Computed values

formula & space group & case & functional & remark & substitution energy [eV] \\
\hline
In$_2$LaMgZn & I-4m2 & silver on the indium site, 1 in 10 & r2SCAN & - & 0.50 \\
In$_2$NNi$_6$ & Fm-3m & tin on the indium site, 1 in 8 & r2SCAN & - & 0.11 \\
Nb3Ru5B2 & P4/mbm & P substituting for B, 1 in 8 & r2SCAN & doubtful & 0.68 \\
AlGa$_3$PSb$_3$ & Amm2 & selenium on the antimony site (next to 4 Ga), 1 in 12 & BLYP+D3 & doubtful: it includes the strain energy of another functional's geometry & -0.58 \\
Cd$_3$Se$_5$TeZn$_3$ & Cm & aluminum on the cadmium site (site 2 of 3), 1 in 9 & LDA & doubtful: it includes the strain energy of another functional's geometry & 0.36 \\
Nb3B4 & C2/m & Ta substituting for Nb (7-fold site), 1 in 15 & r²SCAN+SOC & doubtful: it includes the strain energy of another functional's geometry & -0.02 \\
Ag$_4$Ba$_2$BiSn$_3$ & P-4m2 & antimony on the tin site (4-fold site), 1 in 12 & r²SCAN+SOC & - & -0.23 \\
Cs$_3$I$_6$La & P4$_2$/m & potassium on the cesium site (next to 2 Cs and 8 I), 1 in 12 & PET-OMAD-S (machine-learned potential) & - & 0.30 \\
Ag$_5$Sr & F-43m & zirconium on the strontium site, 1 in 4 & PBEsol & - & 1.14 \\
Ge$_3$TaTi$_4$ & C2/c & arsenic on the germanium site (next to 2 Ge and 8 Ti), 1 in 12 & HSE06 & - & -0.48 \\
B$_4$Co$_5$La$_2$ & Fmmm & rhodium on the cobalt site (site 2 of 3), 1 in 15 & r²SCAN+rVV10 & - & -0.66 \\
copper(II) aluminate & I4$_1$/amd & germanium on the aluminum site, 1 in 8 & PBEsol & - & 2.65 \\
Cu$_2$Se$_3$SiTeZn & Cm & mercury on the copper site, 1 in 8 & r2SCAN & doubtful & 1.43 \\
Ni2In3 & P-3m1 & Ta substituting for Ni, 1 in 12 & PET-OMat-S (machine-learned potential) & - & 2.09 \\
Al$_2$Ni$_3$Sr & P6/mmm & germanium on the aluminum site, 1 in 12 & vdW-DF-cx & doubtful: it includes the strain energy of another functional's geometry & -0.12 \\
S$_4$SnZr & P1 & bismuth on the tin site (site 1 of 2), 1 in 4 & HSE06+D3(BJ) & - & 1.30 \\
Pt5Se7Te3 & P1 & Sb substituting for Te (site 3 of 3), 1 in 6 & mBEEF & doubtful: it includes the strain energy of another functional's geometry & -0.01 \\
Bi2Si3O9 & P63/m & Se substituting for O (next to 2 Si), 1 in 18 & MACE-MPA-0 (machine-learned potential) & - & 4.78 \\
Pb2TiNbO6 & P4/mmm & Sn substituting for Pb, 1 in 8 & LDA & doubtful: it includes the strain energy of another functional's geometry & 0.35 \\
MnNi3Se4 & P-43m & S substituting for Se, 1 in 16 & SevenNet-l3i5 (machine-learned potential) & - & -0.37 \\
Hf3Ge2 & P4/mbm & Mg substituting for Ge, 1 in 12 & PBEsol & - & 2.90 \\
ordered Sc$_{0.25}$Al$_{0.75}$N & P3m1 & silicon on the aluminum site (site 4 of 6), 1 in 18 & SevenNet-0 (machine-learned potential) & - & 0.18 \\
KNbO3 & Fd-3m & Rb substituting for K, 1 in 8 & BEEF-vdW & doubtful: it includes the strain energy of another functional's geometry & 0.16 \\
Ge$_4$InPd$_3$Sr$_2$ & C222 & aluminum on the germanium site (site 2 of 3), 1 in 12 & PBEsol & - & -0.26 \\